Simulation summary

At the DFT (PBE) level, EuGd$_2$Se$_4$ (I-42d) shows a calculated least direct gap of 0.19 eV.